First-principles data

SrBi4Ta2O11Te [Pmc21], gap: HSE06, wavelength: 248, period: 100, width: 30, height: 150; r²SCAN with the gap of HSE06, with independent particles; film's refractive index n at 248 nm 2.72; film's extinction coefficient k at 248 nm 1.45
Bi4CaNb2O11Te [#26], gap: HSE06, wavelength: 248, period: 100, width: 30, height: 150; r²SCAN with the gap of HSE06, with independent particles; film's refractive index n at 248 nm 2.92; film's extinction coefficient k at 248 nm 1.56
La7Ni4S8Se8Sr [#8], gap: HSE06, wavelength: 248, period: 100, width: 30, height: 150; PBEsol, with independent particles; film's refractive index n at 248 nm 2.60; film's extinction coefficient k at 248 nm 2.07
CsGaTe2 [#15], gap: HSE06, wavelength: 248, period: 100, width: 30, height: 150; r²SCAN with the gap of HSE06, with independent particles; film's refractive index n at 248 nm 2.84; film's extinction coefficient k at 248 nm 1.43
La3BiTe2 [P-3m1], gap: HSE06, wavelength: 248, period: 100, width: 30, height: 150; r²SCAN, with independent particles; film's refractive index n at 248 nm 2.41; film's extinction coefficient k at 248 nm 2.03
O5SbV [#14], gap: HSE06, wavelength: 248, period: 100, width: 30, height: 150; r²SCAN with the gap of HSE06, with independent particles; film's refractive index n at 248 nm 2.26; film's extinction coefficient k at 248 nm 1.47
AsBr2Hf4N4 [#166], gap: HSE06, wavelength: 248, period: 100, width: 27, height: 75; r²SCAN+D4, with independent particles; film's refractive index n at 248 nm 2.88; film's extinction coefficient k at 248 nm 1.52
O9Ti2V2 [#15], gap: HSE06, wavelength: 248, period: 100, width: 30, height: 150; r²SCAN with the gap of HSE06, with independent particles; film's refractive index n at 248 nm 2.85; film's extinction coefficient k at 248 nm 1.76
HfSe2 [R-3m], gap: HSE06, wavelength: 248, period: 100, width: 30, height: 150; r²SCAN with the gap of HSE06, with independent particles; film's refractive index n at 248 nm 2.69; film's extinction coefficient k at 248 nm 0.68
Ca3PbTe4 [#221], gap: G0W0, wavelength: 248, period: 100, width: 30, height: 150; r²SCAN+rVV10 with the gap of G0W0 from r²SCAN, with independent particles; film's refractive index n at 248 nm 2.76; film's extinction coefficient k at 248 nm 1.84
BaBi3IO4Se [#6], gap: HSE06, wavelength: 248, period: 100, width: 30, height: 200; r²SCAN with the gap of HSE06, with independent particles; film's refractive index n at 248 nm 2.83; film's extinction coefficient k at 248 nm 1.56
BaHfSe3 [#194], gap: HSE06, wavelength: 248, period: 100, width: 30, height: 150; r²SCAN+U with the gap of HSE06, with independent particles; film's refractive index n at 248 nm 2.36; film's extinction coefficient k at 248 nm 1.64
AuPSi [#160], gap: G0W0, wavelength: 248, period: 100, width: 30, height: 150; r²SCAN with the gap of G0W0 from r²SCAN, with independent particles; film's refractive index n at 248 nm 3.19; film's extinction coefficient k at 248 nm 2.48
Bi4W2O11Te [P2/c], gap: HSE06, wavelength: 248, period: 100, width: 30, height: 150; r²SCAN with the gap of HSE06, with independent particles; film's refractive index n at 248 nm 2.94; film's extinction coefficient k at 248 nm 1.80
NiO4PdZn [#91], gap: HSE06, wavelength: 248, period: 100, width: 30, height: 150; r²SCAN+U with the gap of HSE06, with independent particles; film's refractive index n at 248 nm 2.49; film's extinction coefficient k at 248 nm 1.33
chalcopyrite InLiTe2 [#122], gap: HSE06, wavelength: 248, period: 100, width: 30, height: 150; r²SCAN with the gap of HSE06, with independent particles; film's refractive index n at 248 nm 2.58; film's extinction coefficient k at 248 nm 1.42
Cd2CsMgRbTe4 [#46], gap: G0W0, wavelength: 248, period: 100, width: 30, height: 150; r²SCAN+rVV10 with the gap of G0W0 from r²SCAN, with independent particles; film's refractive index n at 248 nm 2.94; film's extinction coefficient k at 248 nm 1.18
Ag2Se4SiSr [#23], gap: own, wavelength: 248, period: 100, width: 30, height: 150; r²SCAN, with independent particles; film's refractive index n at 248 nm 2.58; film's extinction coefficient k at 248 nm 1.39
Al3Te5 [#4], gap: G0W0, wavelength: 248, period: 100, width: 30, height: 150; r²SCAN with the gap of G0W0 from r²SCAN, with independent particles; film's refractive index n at 248 nm 3.24; film's extinction coefficient k at 248 nm 1.73
Pt2Se4Th [#88], gap: HSE06, wavelength: 248, period: 100, width: 30, height: 150; r²SCAN+D4 with the gap of HSE06, with independent particles; film's refractive index n at 248 nm 2.88; film's extinction coefficient k at 248 nm 1.70
Cu4S5SeSi2 [#1], gap: own, wavelength: 248, period: 100, width: 30, height: 150; r²SCAN, with independent particles; film's refractive index n at 248 nm 2.28; film's extinction coefficient k at 248 nm 1.34
Ge3MgN4 [#19], gap: HSE06, wavelength: 248, period: 100, width: 30, height: 150; r²SCAN+rVV10 with the gap of HSE06, with independent particles; film's refractive index n at 248 nm 2.70; film's extinction coefficient k at 248 nm 0.72
AuCoO2 [#166], gap: HSE06, wavelength: 248, period: 100, width: 30, height: 150; PBEsol, with independent particles; film's refractive index n at 248 nm 1.50; film's extinction coefficient k at 248 nm 1.96
AlCo2Cu3O6 [#164], gap: HSE06, wavelength: 248, period: 100, width: 27, height: 150; r²SCAN+U with the gap of HSE06, with independent particles; film's refractive index n at 248 nm 2.77; film's extinction coefficient k at 248 nm 1.59